Computed values

formula  space group  system  method  remark  result
Ir2AgRh3Ni2Al8  Amm2  -  hybrid DFT (HSE06)  -  D(E) averaged from about 0.4 eV below to about 0.4 eV above E_F 0.269 states/eV per atom
ordered Hf0.25Zr0.75Se1.5Te0.5  P3m1  at p = 1.5 GPa  rev-vdW-DF2  -  D(E) averaged from about 0.4 eV below to about 0.4 eV above E_F 0.249 states/eV per atom
SrPdAl2  P21/m  -  DFT (PBEsol)  doubtful: it relaxed to a cell whose proportions differ from the given one's by over 8%  D(E) averaged from about 0.4 eV below to about 0.4 eV above E_F 0.470 states/eV per atom; polycrystalline shear modulus in the Voigt-Reuss-Hill approximation 34.17 GPa; Young's modulus E in the Hill approximation 85.38 GPa; maximum zone-centre vibrational frequency of the computational cell 325.8 cm⁻¹; ν (Hill average) 0.249; polycrystalline longitudinal sound velocity 4.651 km s⁻¹
Cu2TiO4  Fd-3m  -  r²SCAN+rVV10  -  D(E) averaged from about 0.4 eV below to about 0.4 eV above E_F 0.589 states/eV per atom; spin polarization P close to the Fermi level -99.55 %; largest single-site spin moment (m_max) 0.654 μ_B
In5AlN3As3  P3m1  -  DFT (LDA)  -  D(E) averaged from about 0.4 eV below to about 0.4 eV above E_F 0.103 states/eV per atom
Zr12ScAl5N6  P-62m  -  DFT (PBEsol)  -  D(E) averaged from about 0.4 eV below to about 0.4 eV above E_F 0.521 states/eV per atom
Zr4S2Se5Te  P3m1  -1.5% biaxial strain in the (0001) plane  HSE06+D3(BJ)  -  D(E) averaged from about 0.4 eV below to about 0.4 eV above E_F 0.152 states/eV per atom
PtAg3Au3In5  P3m1  -  AM05  -  D(E) averaged from about 0.4 eV below to about 0.4 eV above E_F 0.400 states/eV per atom
H2CoO2  -  two-dimensional (2D) nanosheet, UUD spin structure  mBEEF  -  D(E) averaged from about 0.4 eV below to about 0.4 eV above E_F 0.562 states/eV per atom; spin polarization P close to the Fermi level -32.85 %; largest single-site spin moment (m_max) 2.658 μ_B; ΔE with respect to the parallel-spin start 4.394 meV per Co atom
Ni3Ag2PtCu9  Cm  -  HISS  -  D(E) averaged from about 0.4 eV below to about 0.4 eV above E_F 0.223 states/eV per atom; spin polarization P close to the Fermi level -3.69 %; largest single-site spin moment (m_max) 0.984 μ_B
V11Co  Immm  -1.2% uniaxial strain along [001]  DFT (r2SCAN)  -  D(E) averaged from about 0.4 eV below to about 0.4 eV above E_F 1.221 states/eV per atom; total energy per atom referenced to zero strain 0.456 meV atom⁻¹; stress along the uniaxial loading direction (positive for tension) -1.192 GPa
Mg2PdAu3Zn10  Cm  -  DFT (r2SCAN)  -  D(E) averaged from about 0.4 eV below to about 0.4 eV above E_F 0.268 states/eV per atom
Y2Cu4As5  I4/mmm  uniaxial [110] strain of +0.8%  HISS  -  D(E) averaged from about 0.4 eV below to about 0.4 eV above E_F 0.233 states/eV per atom
KVSe2O8  C2/m  in the KVS2O8 lattice  DFT (PBEsol)  -  D(E) averaged from about 0.4 eV below to about 0.4 eV above E_F 0.252 states/eV per atom; spin polarization P close to the Fermi level 90.78 %; largest single-site spin moment (m_max) 1.694 μ_B
ZrIrCuAl  P4/nmm  -  DFT (r2SCAN)  -  D(E) averaged from about 0.4 eV below to about 0.4 eV above E_F 0.433 states/eV per atom; E − E(F-43m ordering) 75.01 meV atom⁻¹
Ba2Ta3O8  C2/m  on the lattice of Ba2Ru3O8  DFT (PBEsol)  -  D(E) averaged from about 0.4 eV below to about 0.4 eV above E_F 0.326 states/eV per atom